Simulation summary

compound & symmetry & theory & result \\
\hline
Dion–Jacobson CsBiNb₂O₇ & - & r2SCAN & Nb 4d electron count per atom (filled states) 2.6; occupied Nb 4d band center relative to the valence band maximum -3.37 eV; O 2p electron count per atom (filled states) 4.9; occupied O 2p band center relative to the valence band maximum -2.13 eV \\
Na$_{3}$Ag$_{5}$Br$_{8}$ & R-3m, #166 & r2SCAN+rVV10 & Ag 4d electron count per atom (filled states) 9.9; occupied Ag 4d band center relative to the valence band maximum -2.44 eV; Br 4p electron count per atom (filled states) 5.6; occupied Br 4p band center relative to the valence band maximum -2.81 eV \\
La$_{2}$PTe & R3m, #160 & r2SCAN+rVV10 & La 5d electron count per atom (filled states) 2.0; La 4f electron count per atom (filled states) 0.2; centroid of the occupied La 4f PDOS (E$_{F}$ = 0) -2.34 eV; P 3p electron count per atom (filled states) 3.7; centroid of the occupied P 3p PDOS (E$_{F}$ = 0) -2.55 eV; Te 5s electron count per atom (filled states) 1.6 \\
V$_{5}$Al$_{2}$C$_{3}$ & R-3m, #166 & r2SCAN & V 3d electron count per atom (filled states) 3.9; centroid of the occupied V 3d PDOS (E$_{F}$ = 0) -2.90 eV; Al 3p electron count per atom (filled states) 2.3; centroid of the occupied Al 3p PDOS (E$_{F}$ = 0) -3.50 eV; C 2p electron count per atom (filled states) 3.3; centroid of the occupied C 2p PDOS (E$_{F}$ = 0) -4.74 eV \\
RbTh2Se6 & Immm & r2SCAN+rVV10 & Rb 4p electron count per atom (filled states) 6.0; centroid of the occupied Rb 4p PDOS (E$_{F}$ = 0) -11.26 eV; Th 6d electron count per atom (filled states) 2.3; Th 5f electron count per atom (filled states) 0.6; centroid of the occupied Th 5f PDOS (E$_{F}$ = 0) -2.13 eV; Se 4p electron count per atom (filled states) 4.4 \\
Mg$_{5}$HfIn$_{6}$ & Immm, #71 & r2SCAN & Hf 5d electron count per atom (filled states) 3.4; centroid of the occupied Hf 5d PDOS (E$_{F}$ = 0) -1.87 eV; In 5s electron count per atom (filled states) 1.3; centroid of the occupied In 5s PDOS (E$_{F}$ = 0) -5.70 eV; In 5p electron count per atom (filled states) 2.7; centroid of the occupied In 5p PDOS (E$_{F}$ = 0) -3.07 eV \\
Gd$_{3}$AuO$_{6}$ & P-1, #2 & r2SCAN & Gd 5d electron count per atom (filled states) 1.2; occupied Gd 5d band center relative to the valence band maximum -2.54 eV; Gd 4f electron count per atom (filled states) 7.1; occupied Gd 4f band center relative to the valence band maximum -2.32 eV; Au 5d electron count per atom (filled states) 8.8; occupied Au 5d band center relative to the valence band maximum -3.88 eV \\
TlAgMgF$_{6}$ & P4$_{2}$nm, #102 & r2SCAN & Tl 6s electron count per atom (filled states) 0.6; occupied Tl 6s band center relative to the valence band maximum -7.24 eV; Tl 6p electron count per atom (filled states) 0.5; occupied Tl 6p band center relative to the valence band maximum -5.07 eV; Ag 4d electron count per atom (filled states) 9.9; occupied Ag 4d band center relative to the valence band maximum -0.81 eV \\
CsRbAl$_{2}$I$_{8}$ & R-3, #148 & r2SCAN+rVV10 & Cs 5p electron count per atom (filled states) 6.0; occupied Cs 5p band center relative to the valence band maximum -7.17 eV; Rb 4p electron count per atom (filled states) 6.0; occupied Rb 4p band center relative to the valence band maximum -9.87 eV; Al 3p electron count per atom (filled states) 1.7; I 5p electron count per atom (filled states) 5.4 \\
K3VO3S & P21/m & r2SCAN & K 3p electron count per atom (filled states) 6.0; occupied K 3p band center relative to the valence band maximum -12.33 eV; V 3d electron count per atom (filled states) 3.1; occupied V 3d band center relative to the valence band maximum -3.02 eV; O 2p electron count per atom (filled states) 4.9; occupied O 2p band center relative to the valence band maximum -2.23 eV \\
Cs2RbCr2Br7 & I4/mmm & r2SCAN+U+rVV10 & Cs 5p electron count per atom (filled states) 6.0; centroid of the occupied Cs 5p PDOS (E$_{F}$ = 0) -8.52 eV; Rb 4p electron count per atom (filled states) 6.0; centroid of the occupied Rb 4p PDOS (E$_{F}$ = 0) -11.07 eV; Cr 3d electron count per atom (filled states) 4.7; centroid of the occupied Cr 3d PDOS (E$_{F}$ = 0) -2.31 eV \\
ScTiGa & P4/nmm, #129 & r2SCAN & Ga 4p electron count per atom (filled states) 2.8; centroid of the occupied Ga 4p PDOS (E$_{F}$ = 0) -1.70 eV \\
Ac$_{2}$MgZrO$_{6}$ & P2$_{1}$/c, #14 & r2SCAN & Ac 6d electron count per atom (filled states) 1.1; occupied Ac 6d band center relative to the valence band maximum -2.08 eV; Ac 5f electron count per atom (filled states) 0.4; occupied Ac 5f band center relative to the valence band maximum -1.55 eV; Zr 4d electron count per atom (filled states) 1.8; occupied Zr 4d band center relative to the valence band maximum -2.53 eV \\
Fr$_{2}$RbScF$_{6}$ & Fm-3m, #225 & r2SCAN & Rb 4p electron count per atom (filled states) 6.0; occupied Rb 4p band center relative to the valence band maximum -6.59 eV; Sc 3d electron count per atom (filled states) 1.0; occupied Sc 3d band center relative to the valence band maximum -1.32 eV; F 2p electron count per atom (filled states) 5.7; occupied F 2p band center relative to the valence band maximum -0.68 eV \\
Bi$_{3}$InSn$_{2}$Se$_{8}$ & C2/m, #12 & r2SCAN+rVV10 & Bi 6s electron count per atom (filled states) 2.0; occupied Bi 6s band center relative to the valence band maximum -10.70 eV; Bi 6p electron count per atom (filled states) 2.3; In 5s electron count per atom (filled states) 1.0; occupied In 5s band center relative to the valence band maximum -5.94 eV; In 5p electron count per atom (filled states) 1.6 \\
Y$_{2}$PtIn & P4/mmm, #123 & r2SCAN & Y 4d electron count per atom (filled states) 2.0; centroid of the occupied Y 4d PDOS (E$_{F}$ = 0) -2.60 eV; Pt 5d electron count per atom (filled states) 9.0; centroid of the occupied Pt 5d PDOS (E$_{F}$ = 0) -3.52 eV; In 5s electron count per atom (filled states) 1.2; centroid of the occupied In 5s PDOS (E$_{F}$ = 0) -5.72 eV \\